{"formula": "gas-phase reaction of PtCl2(CO) with CH4 giving the oxidative-addition product PtH(CH3)Cl2(CO)", "xc": "PW6B95-D3(BJ)//ωB97X-D3(BJ)", "remark": "the same calculation in ωB97M-V missed its lab check on transition metals' reaction enthalpies; a species has a lower, rearranged form", "298 K reaction enthalpy [kJ/mol]": 47.7}
{"formula": "amorphous Al2O3 with 7.2 OH per nm²", "case": "Al atom (bonded to 3 Cl, and to O of the surface) of intact adsorbed AlCl3, coverage 0.90 per nm²", "xc": "HSE06 ΔSCF on r2SCAN+rVV10 geometries", "remark": "not checked against measurements; one small patch, and a learned potential made the glass; the surface is metastable, as it has a lower form; a bond of the surface opens", "Al 2p3/2 XPS peak shift in binding energy, referenced to Al with 3 bonded Cl neighbours in AlCl3 vapour [eV]": -2.64}
{"formula": "Pca2₁ Hf0.5Zr0.5O2 with 3.12% Sr on cation sites, compensated by vacancies on 1.56% of O sites", "case": "(111)-oriented film, ε = +3% (biaxial), one Zr16Hf15SrO63 special quasirandom structure, monodomain, x1 along the long cell axis, x3 along P referenced to fluorite", "xc": "r²SCAN", "remark": "not checked against measurements; functionals disagree widely", "clamped-film piezoelectric coefficient d33,f along the film normal [pm/V]": 2.27}
{"formula": "zinc-blende aluminum antimonide", "case": "S-for-Sb substitution", "xc": "r2SCAN+rVV10", "Q_Bader(S), q = +1 [e]": -1.63, "Q_Bader(S), q = 0 [e]": -1.69}
{"formula": "HfZrO4", "sg": "P21", "case": "interstitial Si, an ordered alloy, with the pure elements as reservoirs", "xc": "HSE06", "remark": "a lower state may be missing; not checked against measurements", "defect formation enthalpy with the Fermi energy at midgap [eV]": 1.01, "most stable charge state with the Fermi level at midgap [e]": 4, "formation energy in the +4 charge state with the Fermi level at the valence band maximum [eV]": -10.48, "formation energy in the +2 charge state with the Fermi level at the valence band maximum [eV]": -2.42, "formation energy in the 0 charge state with the Fermi level at the valence band maximum [eV]": 6.21, "formation energy in the -2 charge state with the Fermi level at the valence band maximum [eV]": 16.01}
{"formula": "F interstitial in amorphous In-Ga-Zn-O (In:Ga:Zn = 2:1:2)", "case": "charge -1, as a fluoride ion, with F bonded to In at 2.12 Å, Zn at 2.39 Å, In at 2.48 Å", "xc": "r²SCAN", "remark": "a learned potential made the glass", "maximum harmonic wavenumber ν̃_max of the defect atoms, host held fixed [cm⁻¹]": 385, "Bader charge on that F atom [e]": -0.81}
{"formula": "a-HfO2 (6.7 OH/nm²)", "case": "reaction O-[C3H9Si]* + Hf(NMe2)4 → O-Hf(NMe2)3* + [C3H9Si]NMe2 (Hf(NMe2)4 = tetrakis(dimethylamido)hafnium) at a full inhibitor layer of chlorotrimethylsilane (bound by SiMe3Cl + H* → SiC3H9* + HCl; 2.5 per nm²), surface cell area 1.19 nm², p = 10 Pa", "xc": "transition-state theory on r2SCAN+rVV10", "remark": "not checked against measurements; an unconfirmed saddle; one patch of a glass that a learned potential made; other bonds change too; with estimated vibrations", "log10 of the site-normalised net rate (s⁻¹) at 150 °C, parallel reactions not considered": -20.0, "log10 of the site-normalised net rate (s⁻¹) at 250 °C, parallel reactions not considered": -17.7, "log10 of the site-normalised net rate (s⁻¹) at 350 °C, parallel reactions not considered": -16.1}
{"formula": "Rh (rhodium)", "sg": "Fm-3m, no. 225", "case": "random substitution of rhodium by phosphorus, 5.8 for every 100 atomic sites of the perfect crystal", "xc": "PBEsol", "D_calc [g cm⁻³]": 12.2, "volume change relative to the perfect crystal with the same number of lattice sites (uncertainty at least 0.5 percentage points) [%]": -0.4}
{"formula": "MgF2(110)", "case": "reaction Mg* + 2 F* + HCOOH(g) → Mg vacancy + MgF(HCOO)(g) + HF(g) at a top Mg atom (originally bonded to 5 F), 1.58 nm² cell", "xc": "r2SCAN+rVV10", "remark": "this method missed its lab check on which materials etch", "overall reaction energy per removed atom [eV]": 5.76}
{"formula": "reaction Ru(C6H6)(chd)* + O* → Ru(cyclo[CCHCHCHCHCH])(chd)* + OH* on Ru(0001) precovered with 5.0 O per nm²", "case": "1.59 nm² cell, chd: 1,3-cyclohexadiene", "xc": "harmonic transition-state theory on r2SCAN+rVV10//rev-vdW-DF2", "remark": "the same calculation in rev-vdW-DF2 missed its lab check on clean surfaces' barriers; the barrier may be too high, as the path starts above the reactants' lowest state; a lower path, on which other bonds change too, may exist; may be too fast, as any rise to the separated fragments isn't counted", "log10(k_f/s⁻¹) at 200 °C, per site at unit coverages": -5.4, "log10(k_f/s⁻¹) at 300 °C, per site at unit coverages": -2.2, "log10(k_f/s⁻¹) at 400 °C, per site at unit coverages": 0.1}
{"formula": "rutile germanium dioxide", "sg": "P42/mnm, no. 136", "case": "N-for-O substitution next to the H interstitial, charge 0, atom: O with 3 Ge at 1.89 to 1.94 Å, 2.0 Å from the defect", "xc": "HSE06 ΔSCF on r2SCAN geometries", "remark": "such values missed their lab check", "E_B(O 1s) − E_B(O 1s, perfect crystal) [eV]": 0.05}
{"formula": "(111)-oriented CoSi2 with a bare surface ending in the atomic planes Si, Co, Si", "case": "surface Si atom (bonded to Co, and to F and N of the adsorbate; 0.6 Å above the adsorbate-free surface's top heavy atom) beside reacted NF3 (split into N (on Co and Si) and 3 × F (on Si)), θ = 0.91 nm⁻²", "xc": "PBEsol ΔSCF on r2SCAN+rVV10 geometries", "remark": "its lab check passed, but had no case like this; other products may be lower", "BE(Si 2p3/2) relative to the Fermi edge with single-line experimental calibration [eV]": 100.44, "Si 2p3/2 CLS relative to the substrate component [eV]": 0.87}
{"formula": "diamond cubic Si", "sg": "Fd-3m", "case": "S on Si's site next to a vacancy of Si, charge -1, spin 1/2, about Cs symmetry, nucleus: Si with 4 Si at 2.36 to 2.37 Å, 4.06 Å from the atom with the most spin, mean of 2 alike", "xc": "DD-PBE0 on HSE06 geometries", "remark": "sensitive to the k-mesh", "N↑ − N↓ in the atom's Voronoi cell [electrons]": 0.019}
{"formula": "adsorbed Al(C2H5)2F on Al-terminated Al3Ta(110)", "xc": "RPBE//rev-vdW-DF2", "remark": "the same calculation in rev-vdW-DF2 missed its lab check", "surface binding energy of the adsorbate, E_b (negative if bound) [eV]": -0.67, "E_f (vs. Al(s), CH4(g), HF(g), H2(g)) [eV]": 1.26}
{"formula": "gas-phase fragmentation of the PdO(OH)⁻ anion to Pd(OH)⁻ and atomic oxygen", "xc": "ωB97M-V//ωB97X-D3(BJ)", "remark": "not checked against measurements", "fragmentation energy at 0 K [eV]": 4.02}
{"formula": "oxygen vacancy near the Al2O3/GaN(0001) interface", "case": "2.7 Å into the amorphous Al2O3 from interface 1, the Ga face, (0001), of GaN against Al2O3, total charge 0, reaction: the O vacancy + H2 → 2 H on its cations", "xc": "RPBE", "remark": "one path at one site in one model; not checked against measurements", "TS energy referenced to the separated reactants, neutral site and gas-phase H2 [eV]": 1.79, "ΔE_FS vs. neutral site + H2(g) [eV]": -0.06}